First-principles data

According to DFT (r2SCAN), an H atom (neighbours Ga at 1.65 Å (which has 3 O), In at 1.97 Å (4 O); nearest O at 2.59 and 2.74 Å) at an O vacancy holding one H (charge +1; as H on metal; the missing O was bonded to 2 In and 1 Ga; nearest metals Ga at 1.7 Å, In at 2.0 Å, In at 2.4 Å, Ga at 3.3 Å and Zn at 3.8 Å) in low-density amorphous InGaZnO$_{4}$ (4.75 g/cm³) (remark: such values missed their lab check, which had only other elements; a learned potential made the glass) has a ²H quadrupole coupling constant C_Q of 0.082 MHz and an electric field gradient asymmetry parameter of 0.03.